Computed values

Crystal  Symmetry  Case  Method  Remark  Result
HCHO on Rh(111) in the presence of preadsorbed Cp (1.9 × 10¹⁴ cm⁻²)  -  1.57 nm² cell  rev-vdW-DF2  this method missed its lab check on clean surfaces  ΔE_ads (negative for stable adsorption) -1.13 eV
2H-MoS2  P6_3/mmc, no. 194  hydrogen–selenium defect pair (H(i)–Se(S)), 2H polytype, at the measured lattice, charge -1, Cs symmetry, local vibrational mode: the highest of 3, mainly a stretch of S-H  r2SCAN  -  KE(defect H)/KE(mode) 0.98; squared amplitude of the normalised mass-weighted eigenvector on one S atom at a distance of 1.44 Å from the defect H 0.02; vibration angle of the defect's H atom with respect to the c-axis 51 °